Calculated properties

compound & space group & method & electrons per atom (filled shells, Ga 4s) & band centre from the valence band top (filled shells, Ga 4s) [eV] & electrons per atom (filled shells, Ga 4p) & band centre from the valence band top (filled shells, Ga 4p) [eV] \\
\hline
TaIrCuGa & F-43m & DFT-r2SCAN & 1.1 & -7.89 & 2.6 & -4.07 \\